Compound  Case  Method  Remark  Result
*CH3CH(CH3)CH3 → *CH3CH(CH2)CH3 + *H on the Al/Ni-terminated NiAl(110) facet  -  harmonic transition-state theory on r2SCAN+rVV10//rev-vdW-DF2  the same calculation in rev-vdW-DF2 missed its lab check on barriers  log10 of the forward rate constant in s⁻¹ (200 °C) -0.6; log10 of the forward rate constant in s⁻¹ (300 °C) 1.7; log10 of the forward rate constant in s⁻¹ (400 °C) 3.3; log10 of the backward rate constant in s⁻¹ (300 °C, per site at unit coverages) 6.4; log10 of the reaction probability per collision from the gas (300 °C) -10.4
the reaction SiCl2* → SiCl* + Cl* on Ru(0001) precovered with 15.7 Si per nm²  1.02 nm² cell  harmonic transition-state theory on optB88-vdW//rev-vdW-DF2  the same calculation in rev-vdW-DF2 missed its lab check on clean surfaces' barriers; the layer is metastable  log10 of the forward rate constant in s⁻¹ (200 °C) 9.0; log10 of the forward rate constant in s⁻¹ (300 °C) 9.6; log10 of the forward rate constant in s⁻¹ (400 °C) 10.0; log10 of the backward rate constant in s⁻¹ (300 °C, per site at unit coverages) 8.8; log10 of the reaction probability per collision from the gas (300 °C) 0.0
N2* → 2 N* on Cl-precovered Rh(111) (7.0 Cl/nm²)  cell cross-section 1.01 nm^2  harmonic transition-state theory on optB88-vdW//rev-vdW-DF2  the same calculation in rev-vdW-DF2 missed its lab check on clean surfaces' barriers; the layer rearranges into a higher form than its reference, and a lower one may exist  log10 of the forward rate constant in s⁻¹ (200 °C) -26.0; log10 of the forward rate constant in s⁻¹ (300 °C) -19.9; log10 of the forward rate constant in s⁻¹ (400 °C) -15.6; log10 of the backward rate constant in s⁻¹ (300 °C, per site at unit coverages) -4.8; log10 of the reaction probability per collision from the gas (300 °C, if the layer doesn't block it) -31.8
reaction Ni(CH2CHCH2)(Cp)* → Ni(CH2CHCH2)* + (Cp)* on Ni/Si-terminated NiSi(111) precovered with 2.6 Si per nm²  cell cross-section 1.16 nm^2  harmonic transition-state theory on rev-vdW-DF2  this method missed its lab check on clean surfaces' barriers; DFT didn't follow the whole path; may be too fast, as any rise to the separated fragments isn't counted  log10 of the forward rate constant in s⁻¹ (200 °C) 5.7; log10 of the forward rate constant in s⁻¹ (300 °C) 7.0; log10 of the forward rate constant in s⁻¹ (400 °C) 8.0; log10 of the reaction probability per collision from the gas (300 °C) 0.0
reaction MoH2(Cp)* → MoH(Cp)* + H* on Mo(110)  -  harmonic transition-state theory on optB88-vdW//rev-vdW-DF2  the same calculation in rev-vdW-DF2 missed its lab check on barriers  log10 of the forward rate constant in s⁻¹ (200 °C) 9.8; log10 of the forward rate constant in s⁻¹ (300 °C) 10.5; log10 of the forward rate constant in s⁻¹ (400 °C) 10.9; log10 of the backward rate constant in s⁻¹ (300 °C, per site at unit coverages) 9.7
fragmentation of surface-bound Al(CH3CH(CH2)CH3)3Br into Al(CH3CH(CH2)CH3)2Br and CH3CH(CH2)CH3 adsorbates on the (111) face of Al3Sc with a mixed aluminum–scandium top layer  -  harmonic transition-state theory on rev-vdW-DF2  this method missed its lab check on barriers  log10 of the forward rate constant in s⁻¹ (200 °C) 5.9; log10 of the forward rate constant in s⁻¹ (300 °C) 7.1; log10 of the forward rate constant in s⁻¹ (400 °C) 7.9; log10 of the backward rate constant in s⁻¹ (300 °C, per site at unit coverages) 1.8
the reaction SiF* + H* → HF* + Si* on Si-terminated C49-TiSi2(021) (axes a < c < b)  -  harmonic transition-state theory on rev-vdW-DF2  this method missed its lab check on barriers  log10 of the forward rate constant in s⁻¹ (200 °C, per site at unit coverages) -9.6; log10 of the forward rate constant in s⁻¹ (300 °C, per site at unit coverages) -5.6; log10 of the forward rate constant in s⁻¹ (400 °C, per site at unit coverages) -2.8; log10 of the backward rate constant in s⁻¹ (300 °C, per site at unit coverages) 8.3
reaction Co(tmeda)Cl2* → Co(CH3N(CH2)CH2CH2N(CH3)CH3)Cl2* + H* on Al/Co-terminated CoAl(110)  tmeda: tetramethylethylenediamine  harmonic transition-state theory on optB88-vdW//rev-vdW-DF2  the same calculation in rev-vdW-DF2 missed its lab check on barriers  log10 of the forward rate constant in s⁻¹ (200 °C) 4.6; log10 of the forward rate constant in s⁻¹ (300 °C) 5.8; log10 of the forward rate constant in s⁻¹ (400 °C) 6.6; log10 of the backward rate constant in s⁻¹ (300 °C, per site at unit coverages) 1.4; log10 of the reaction probability per collision from the gas (300 °C) 0.0
elementary step Ir(cyclo[C(CH2)CHCHCHCH])(CHD)* → Ir(CHD)* + cyclo[C(CH2)CHCHCHCH]* over Ir(111)  chd: 1,3-cyclohexadiene  harmonic transition-state theory on RPBE//rev-vdW-DF2  -  log10 of the forward rate constant in s⁻¹ (200 °C) 10.8; log10 of the forward rate constant in s⁻¹ (300 °C) 11.2; log10 of the forward rate constant in s⁻¹ (400 °C) 11.6; log10 of the backward rate constant in s⁻¹ (300 °C, per site at unit coverages) 2.5
the reaction CHC* + O* → C2* + OH* on Co(0001)  -  harmonic transition-state theory on rev-vdW-DF2  this method missed its lab check on barriers  log10 of the forward rate constant in s⁻¹ (200 °C, per site at unit coverages) -2.0; log10 of the forward rate constant in s⁻¹ (300 °C, per site at unit coverages) 0.7; log10 of the forward rate constant in s⁻¹ (400 °C, per site at unit coverages) 2.6; log10 of the backward rate constant in s⁻¹ (300 °C, per site at unit coverages) 7.3
the reaction Al(EtCp)(CH3)* → Al(CH3)* + (EtCp)* on Al/Ir-terminated IrAl(110)  -  harmonic transition-state theory on RPBE//rev-vdW-DF2  -  log10 of the forward rate constant in s⁻¹ (200 °C) 9.8; log10 of the forward rate constant in s⁻¹ (300 °C) 10.4; log10 of the forward rate constant in s⁻¹ (400 °C) 10.8; log10 of the backward rate constant in s⁻¹ (300 °C, per site at unit coverages) 7.7
the reaction SiH3SiH2SiH2* → SiH3SiH2* + SiH2* on Co/Si-terminated CoSi(100)  -  harmonic transition-state theory on r2SCAN+rVV10//rev-vdW-DF2  the same calculation in rev-vdW-DF2 missed its lab check on barriers; an adsorbate has partly split; only an estimate, as no saddle converged; the slab's lower magnetic state isn't used  log10 of the forward rate constant in s⁻¹ (200 °C) 6.3; log10 of the forward rate constant in s⁻¹ (300 °C) 7.5; log10 of the forward rate constant in s⁻¹ (400 °C) 8.4